DFT results

compound  space group  case  functional  remark  Seebeck coefficient at 900 K (doping 1e+18 per cm³) [μV/K]  Seebeck coefficient at 900 K (doping 1e+19 per cm³) [μV/K]  Seebeck coefficient at 900 K (doping 1e+20 per cm³) [μV/K]  Seebeck coefficient at 900 K (doping 1e+21 per cm³) [μV/K]
Zn(NH3)2Se4  P21  electrons  HSE06+SOC  -  -648  -450  -254  -93
NdZnSbO  P4/nmm  electrons  r2SCAN+SOC  The undoped crystal's own electrons and holes change the coefficient by 10 μV/K or more up to 10¹⁹ per cm³ at 600 K and up to 10¹⁹ at 900 K, and the second set's often at heavier doping and lower temperature too. Those values hang on the gap, and on giving electrons and holes the same relaxation time. r2SCAN usually makes a gap too narrow. In the DFT code and without spin-orbit coupling, HSE06 gives these bands a gap of 0.83 eV  -60  -140  -145  -91
chalcopyrite copper gallium telluride  I-42d, #122  positive charge carriers (holes)  r2SCAN+SOC  The undoped crystal's own electrons and holes change the coefficient by 10 μV/K or more up to 10¹⁹ per cm³ at 900 K, and the second set's often at heavier doping and lower temperature too. Those values hang on the gap, and on giving electrons and holes the same relaxation time. r2SCAN usually makes a gap too narrow. HSE06 gives these bands a gap of 1.18 eV  142  389  219  96
palmierite-type Ba3Nb2O8  R-3m, #166  conduction-band electrons  r2SCAN+SOC  -  -757  -560  -366  -186
orthorhombic BaIn2Te4  Cccm, #66  conduction-band electrons  r2SCAN+SOC  -  -505  -317  -165  -77
MgSnAsP  Cc  holes  r2SCAN+SOC  -  691  494  304  142
triclinic SeS2 (selenium disulfide)  P1, #1  conduction-band electrons  r2SCAN+SOC  -  -688  -490  -299  -138
orthorhombic BeBr2 (beryllium bromide)  Ibam, #72  positive charge carriers (holes)  r2SCAN+SOC  -  821  623  424  226